DFT results

We ran DFT (r2SCAN) on the (1 0 7) Zr2Zn surface (I4/mmm, tetragonal) and found that its work function is 3.73 eV. When the (3 3 1) LiPtAl2 surface (Fm-3m, cubic) is calculated with DFT (r2SCAN), the surface energy is 1.30 J/m2. When K2Ti(OH)6 (R-3) is calculated with DFT (r2SCAN), the volume is 9.8 Å³/atom. When Mg4Rh3Ag (R-3m) is calculated with DFT (r2SCAN), the net moment is 0.00 μB/atom. When BaNi8As4 (I4/m, tetragonal) is calculated with r2SCAN+DMFT at 600 K with a fixed double counting, the magnetic ions' share of the states at the poorer edge of the gap by DMFT, taken as 0 if there is no gap or a wide band sets it is 0.00 %. When MgTeO4 (P2/c, monoclinic) is calculated with DFT (r2SCAN), the shear modulus is 85 GPa and the Young's modulus is 213 GPa. We ran DFT (r2SCAN) on Th2Al2C3 (Pnnm, orthorhombic) and found that its density is 8.32 g/cm³, its energy above competing phases is -42 meV/atom, its cohesive energy is 6.44 eV/atom and its states at Fermi level is 0.06 per eV per atom. When MnFe5Al4 (Pmmm, orthorhombic) is calculated with DFT (r2SCAN), the density is 5.73 g/cm³, the energy above competing phases is 81 meV/atom, the cohesive energy is 4.26 eV/atom and the states at Fermi level is 0.47 per eV per atom. We ran derived from the RPA on formation and cohesion (on r2SCAN's orbitals) on Ca5Al2 (R-3m) and found that its formation energy of a compound per Ca atom by the RPA is -0.21 eV. We ran DFT (r2SCAN) on Al2TeSe2 (Cc) and found that its energy of formation is -0.82 eV/atom. When Cs2Sr3I8 (C2/m, monoclinic) is calculated with hybrid DFT (HSE06), the computed least direct gap is 5.07 eV. When ZnAlON (Pmn2_1, orthorhombic) is calculated with AFQMC on cohesion (against r2SCAN), the correction by AFQMC to the cohesive energy is 0.02 eV per atom. We ran DFT (r2SCAN) on the (111) surface of MnIn3 (P42/mnm) and found that its surface energy is 0.65 J/m2. We ran the RPA on a reaction (on r2SCAN's orbitals, with some energies from r2SCAN) on LiBeH3 (C2, monoclinic) (remark: from its rivals) and found that its mean energy to give off all its H2 by the RPA is 0.99 eV per molecule. We ran r2SCAN+U on CuNb2O6 (Pbcn) and found that its bulk modulus is 142 GPa. We ran hybrid DFT (HSE06) on MnGe2Se4 (Pnma, orthorhombic) and found that its computed least direct gap is 1.52 eV.